- YScO3 (space group R3c): PBE ⟨ε∞⟩ 4.494, mean long-wavelength refractive index 2.120, Δn (ne − no) -0.069
- SiGe2C (space group No. 115), In replacing Si (InSi), 1 in 8: PBE+D3 (remark: doubtful: it includes the strain energy of another functional's geometry) substitution energy 1.51 eV
- MoTe4Br (space group P-1): r2SCAN+D3(BJ) calculated widest gap in the density of states around EF 0.968 eV, calculated HOMO-LUMO energy gap ΔEHL 0.968 eV
- InGa5Se4S2 (space group Cm), sheet, 2 layers: PBE+D3(BJ) electron band mass 0.16 m0
- PbYPS (110) surface (space group No. 123), 8.6 Å film: PBEsol average nearest-neighbor distance 2.797 angstrom, geometric slab thickness excluding atomic radii 5.920 angstrom, shortest interatomic distance d_min 2.680 angstrom
- ZnSiN2 (11-20) surface (space group No. 156), 13.8 Å film: HSE06@PBE calculated minimum vertical band gap 2.303 eV
- CaF2-type NiSi2 (111) surface, 15.6 Å film: LDA WF 4.67 eV; vs experiment: NiSi2 (Fm-3m): work function = 5.03 eV
- niobium tungsten sulfide NbWS4 (space group No. 187), neutral Nb-on-W antisite (NbW), 24-atom cell: GFN1-xTB (tight binding) D(E) averaged from about 0.4 eV below to about 0.4 eV above EF 0.692 states/eV per atom
- HfTeS2 (space group No. 11), atomically thin sheet, 2 layers: PBE+D3(BJ) average nearest-neighbor distance 2.578 angstrom, vertical distance between the top and bottom atoms 16.01 angstrom, average layer spacing d_avg 9.378 angstrom
- MoTe2, sheet: PBE E_vac − E_CBM 3.79 eV
- MgLiP (space group P-62m), (10-10) surface, 5.7 Å film: PBE E_vac − E_VBM 3.94 eV
- ZrHfGe2O8 (space group No. 119): TPSS (remark: doubtful: it includes the strain energy of another functional's geometry) E_f -2.58 eV/atom
- MnPd2Li (space group Fm-3m), (110) surface, 8.5 Å film: PBEsol (remark: doubtful) D(E) averaged from about 0.2 eV below to about 0.2 eV above EF 0.374 states/eV per atom
- baddeleyite-type HfO2 (010) surface, 7.8 Å film: HSE06@PBE E_vac − E_CBM 1.63 eV; vs experiment: HfO2 (phase not stated): electron affinity = 2.7 eV
- spinel MgIn2O4 (space group Fd-3m), neutral Mg vacancy, 28-atom cell: r²SCAN average outward displacement of the defect's nearest neighbors 0.183 angstrom, largest host-atom relaxation distance 0.186 angstrom
- ordered Ga0.5Al0.5P (space group No. 122): PET-OMat-S (machine-learned potential) volume per atom 20.9 Å³ per atom
- tin silicide SnSi5 (space group No. 156), (11-20) slab, 4.0 Å film, hydrogen-capped: LDA calculated VBM–CBM gap 2.00 eV
- Ta3Nb2VC3 (space group P3m1): PBEsol D(E) averaged from about 0.4 eV below to about 0.4 eV above EF 0.427 states/eV per atom
- KSi3P3 (space group Pnma): PBE theoretical density 2.139 g/cm³, average nearest-neighbor distance 2.417 angstrom, a 9.778 angstrom, b-axis lattice constant 3.578 angstrom, unit-cell edge length c 19.20 angstrom, average bond length from Si to its 3 closest atoms 2.313 angstrom
- ordered In0.5Ga0.5As (space group No. 156): r²SCAN E_f -0.38 eV/atom
- cobalt nickel silicide CoNiSi2 (space group No. 4), (001) slab, 8.8 Å film: r2SCAN+rVV10 WF 4.81 eV
- V-Co-Cu-Al compound VCoCuAl (space group No. 99): PBE net magnetic moment μ 0.13 μ_B/atom
- indium gallium aluminum phosphide InGaAl4P6 (space group No. 21), neutral Li interstitial (Li(i)), 24-atom cell, from the pure elements: LDA (remark: doubtful: it includes the strain energy of another functional's geometry) formation energy 0.26 eV
- InSi26C27 (space group No. 216): PBEsol a 13.15 angstrom